First-principles data

Cu2CdGeTeSe3 [Cm, no. 8], indium incorporated on the cadmium sublattice (In(Cd)) by HSE (remark: further charges may be stable) → transition level above valence band (+1/0) 0.80 eV, transition level below conduction band (+1/0) 0.00 eV
NiSi2 (nickel disilicide) [Cmce, no. 64], (001) surface plane, top layer half a plane of Si, then Si by r²SCAN → tensile surface stress averaged over directions -0.9 N/m
SrCuAs (0001) [P63/mmc, no. 194], top layer half a plane of Sr, then CuAs by r²SCAN (remark: The ionisation energy lies outside the usual range, so it may be wrong) → tensile surface stress averaged over directions 0.4 N/m
spinel zinc gallate, neutral vacant oxygen site (Va(O)), O-rich by r²SCAN → unrelaxed formation energy 5.53 eV, change of net moment 0.0 μB
Bi3P [R3m] by r2SCAN+rVV10 → exfoliation energy 35.7 meV/Å², exfoliation energy 142 meV/atom, layer step in vacuum level 0.41 eV, layer thickness between outermost nuclei 5.31 Å, layer strain when freed -3.0 %
SrAg2Sn2 [I4/mmm, no. 139], neutral vacant silver site (Va(Ag)), Ag-rich by r²SCAN → formation energy 0.64 eV
ZnTe0.244S0.756 [F-43m, no. 216], random alloy by r2SCAN+rVV10 → mixing energy 40.3 meV/atom, interaction parameter 0.436 eV per shared site, density 4.72 g/cm³, volume above Vegard's law -0.2 %
CsNa8B21O36 [I-4], Cs vacancy by HSE (remark: further charges may be stable) → transition level above valence band (0/-1) 0.87 eV, transition level below conduction band (0/-1) 5.68 eV